CoKRbO2 (P212121); PBE+U; magnetic moment per atom: 0.00 Bohr magnetons per atom
CoFe7 (Im-3m); AM05; magnetic moment per atom: 2.31 Bohr magnetons per atom
CrTe2, isolated sheet; RPBE; magnetic moment per atom: 0.00 Bohr magnetons per atom
Co3GeSi2 (Cmmm), +2% biaxial strain parallel to (010), zero out-of-plane strain; vdW-DF; magnetic moment per atom: 0.31 Bohr magnetons per atom